Computed values

r²SCAN run on vacancy on the Si sublattice at the Mo/Si-terminated (110) facet of MoSi2 (C11b), unreconstructed (remark: not checked against measurements; this ideal face wouldn't be stable in equilibrium) finished: attempt frequency ν0 (Vineyard) along [-110] = 4.1 THz, ν_imag at the saddle point (magnitude), along [-110] = 1.1 THz